{"formula": "Pt₉In₂Sb (platinum indium antimonide)", "sg": "No. 123", "xc": "DFT (r2SCAN)", "N(EF) [per eV per atom]": 0.48}
{"formula": "La₂MgO₄ (lanthanum magnesium oxide)", "sg": "No. 64", "xc": "DFT (r2SCAN)", "energy separation between the two highest valence bands [eV]": 0.00}
{"formula": "intermetallic Hf₃RhCu₂", "sg": "No. 65", "xc": "DFT (r2SCAN)", "average net Bader charge per Hf atom [e]": 1.42, "average net Bader charge per Rh atom [e]": -1.88, "average net Bader charge per Cu atom [e]": -1.19}
{"formula": "TlThSe2Cl", "sg": "P21/m", "xc": "r2SCAN+SOC", "spin splitting ΔEVB [meV]": 0.00, "spin-splitting coefficient αVB [eV Å]": 0.00, "spin splitting of the conduction band [meV]": 0.00, "spin-splitting parameter α of the conduction band [eV Å]": 0.00}
{"formula": "Y₅Si₄ (yttrium silicide)", "sg": "No. 14", "xc": "DFT (r2SCAN)", "stiffness coefficient c11 [GPa]": 153, "stiffness coefficient c12 [GPa]": 48.4, "stiffness coefficient c13 [GPa]": 54.8, "stiffness coefficient c22 [GPa]": 147, "stiffness coefficient c23 [GPa]": 49.9, "stiffness coefficient c33 [GPa]": 101}
{"formula": "Sc₈GeSe₄S₃", "sg": "No. 166", "xc": "DFT (r2SCAN)", "N(EF) [per eV per atom]": 0.45}
{"formula": "HfZr₄N (hafnium zirconium nitride)", "sg": "No. 15", "xc": "DFT (r2SCAN)", "CIELAB lightness L*": 80, "CIELAB a*": 0.00, "b*": 2, "C*": 2}
{"formula": "FeAlW₂O₈ (iron aluminum tungsten oxide)", "sg": "No. 2", "xc": "r2SCAN+U", "Fe-site μ_spin magnitude (incl. SOC) [Bohr magnetons]": 3.87, "W-site μ_spin magnitude (incl. SOC) [Bohr magnetons]": 0.37}